First-principles data

Q: What does HSE06 hybrid DFT give for Pt on Si's site near the interface of pseudomorphic Si0.75Ge0.25 on Si(001) (2.1 Å into the Si0.75Ge0.25 from interface 1, at a site bonded to 4 Si) (remark: one site in one model; this method missed its lab check)?
A: The isotropic Pt-195 hyperfine coupling of the atom with the most spin (charge state +1) is -317.6 MHz.